Calculated properties

cubic tricesium hexafluoroaluminate (space group Fm-3m, No. 225), +1% uniaxial strain along [110] / PBEsol / static dielectric constant ε_0: 12.3